Calculated properties

Q: What does r2SCAN give for an O self-interstitial (O_i) in GdRb5O4 (Pmmn)?
A: The binding energy of one added O atom is 0.68 eV, the volume that one added O atom takes up is 3.8 Å³ and the change of the cell's net moment with one O atom added is 0.00 μB.

Task: estimate the r2SCAN result for interstitial O in NaLi3SiO4 (P1).
Answer: binding energy of one added O atom -0.28 eV, volume that one added O atom takes up 6.1 Å³ and change of the cell's net moment with one O atom added 0.00 μB

Task: estimate the r2SCAN result for an O self-interstitial (O_i) in CuAcO2 (R-3m).
Answer: binding energy of one added O atom 0.93 eV, volume that one added O atom takes up -0.9 Å³, change of the cell's net moment with one O atom added 0.00 μB and size of the change of volume on adding one O atom 0.9 Å³

Q: What does r2SCAN give for interstitial O in Ba2LaNbO6 (P21/c)?
A: The binding energy of one added O atom is -0.38 eV, the volume that one added O atom takes up is 7.7 Å³ and the change of the cell's net moment with one O atom added is 0.00 μB.

Task: estimate the PBEsol result for interstitial O in LuCu2InO4 (P-3m1).
Answer: binding energy of one added O atom 0.76 eV, volume that one added O atom takes up -0.9 Å³, change of the cell's net moment with one O atom added 2 μB and size of the change of volume on adding one O atom 0.9 Å³

Q: What does r2SCAN give for an O self-interstitial (O_i) in rhombohedral potassium metaniobate (R3m)?
A: The binding energy of one added O atom is -1.51 eV, the volume that one added O atom takes up is 11.4 Å³ and the change of the cell's net moment with one O atom added is 0.00 μB.

Q: What does r2SCAN give for an O self-interstitial (O_i) in Nb2Ba5O10 (C2)?
A: The binding energy of one added O atom is 0.75 eV, the volume that one added O atom takes up is 6.2 Å³ and the change of the cell's net moment with one O atom added is 0.00 μB.

Task: estimate the r2SCAN result for an O self-interstitial (O_i) in Gd2La2Ba3O9 (R3).
Answer: binding energy of one added O atom 0.29 eV, volume that one added O atom takes up 4.9 Å³ and change of the cell's net moment with one O atom added 0.00 μB

Task: estimate the r2SCAN result for an O self-interstitial (O_i) in PaGdBa2O6 (P21/c).
Answer: binding energy of one added O atom -0.30 eV, volume that one added O atom takes up 7.7 Å³ and change of the cell's net moment with one O atom added 0.00 μB

Task: estimate the r2SCAN result for an O interstitial (O_i) in OsZrGe (Pnma).
Answer: binding energy of one added O atom 2.06 eV, volume that one added O atom takes up 7.6 Å³ and change of the cell's net moment with one O atom added 0.00 μB

Task: estimate the r2SCAN result for an O self-interstitial (O_i) in K6Cs20Si6O25 (R3).
Answer: binding energy of one added O atom 1.38 eV, volume that one added O atom takes up 0.5 Å³ and change of the cell's net moment with one O atom added 0.00 μB

Q: What does r2SCAN give for an O interstitial (O_i) in IrOs3Zr2 (P63/mmc)?
A: The binding energy of one added O atom is 1.30 eV, the volume that one added O atom takes up is 7.8 Å³ and the change of the cell's net moment with one O atom added is 0.00 μB.

Q: What does r2SCAN give for an O interstitial (O_i) in AuPtZr (Pnma)?
A: The binding energy of one added O atom is 1.21 eV, the volume that one added O atom takes up is 9.9 Å³ and the change of the cell's net moment with one O atom added is 0.00 μB.

Task: estimate the r2SCAN result for an O self-interstitial (O_i) in PaYBa2O6 (P21/c).
Answer: binding energy of one added O atom -0.35 eV, volume that one added O atom takes up 7.6 Å³ and change of the cell's net moment with one O atom added 0.00 μB

Q: What does r2SCAN give for an O self-interstitial (O_i) in GdLiO2 (Pnma)?
A: The binding energy of one added O atom is -0.59 eV, the volume that one added O atom takes up is 5.5 Å³ and the change of the cell's net moment with one O atom added is 0.00 μB.

Q: What does r2SCAN give for an O self-interstitial (O_i) in ZnCs2O2 (Ibam)?
A: The binding energy of one added O atom is 0.47 eV, the volume that one added O atom takes up is 22.2 Å³ and the change of the cell's net moment with one O atom added is 0.00 μB.